Calculated properties

Crystal, Symmetry, Theory, Result
Gd3Y5O12, "P1, triclinic", HSE06 hybrid DFT, calculated least direct gap 5.44 eV; calculated band gap with spin-orbit coupling 5.38 eV
Cs2Te2, "Pbam, orthorhombic", HSE06 hybrid DFT, calculated least direct gap 1.92 eV; calculated band gap with spin-orbit coupling 1.74 eV
zinc arsenate, "P21/c, monoclinic", HSE06 hybrid DFT, calculated least direct gap 4.51 eV; calculated band gap with spin-orbit coupling 4.35 eV
hafnon (hafnium silicate), -, HSE06 hybrid DFT, calculated least direct gap 7.71 eV